{"formula": "monoclinic Sb2SeSTe", "sg": "P2/m", "case": "two-dimensional (2D) nanosheet, 2-layer slab", "xc": "LDA", "ionization potential [eV]": 5.38}
{"formula": "InGaAsSb", "sg": "R3m", "case": "(11-20) surface, 4.3 Å film", "xc": "LDA", "ionization potential [eV]": 5.22}
{"formula": "monoclinic PtSnS2Se2", "sg": "Pm", "case": "two-dimensional (2D) nanosheet, 2-layer slab", "xc": "HSE06@PBE", "remark": "doubtful", "ionization potential [eV]": 5.80}
{"formula": "wurtzite zinc(II) sulfide(10-10) slab", "case": "6.6 Å slab", "xc": "HSE06@PBE", "ionization potential [eV]": 6.78, "observed": "ZnS (phase not stated): ionisation energy 7.5 eV (photothreshold)"}
{"formula": "monoclinic BaPSe3(010) slab", "sg": "P2_1/c", "case": "8.1 Å slab", "xc": "GGA-PBEsol", "ionization potential [eV]": 4.36}
{"formula": "monoclinic lanthanum orthotantalate(001) slab", "sg": "P2_1/c", "case": "7.6 Å slab", "xc": "GGA-PBEsol", "ionization potential [eV]": 5.72}
{"formula": "Ga3As2Sb", "sg": "Imm2", "case": "(010) surface, 12.5 Å film", "xc": "PBE+D3(BJ)", "ionization potential [eV]": 4.57}
{"formula": "LaAgOS", "sg": "P4/nmm", "case": "(100) surface, 4.0 Å film", "xc": "GGA-PBEsol", "ionization potential [eV]": 4.82}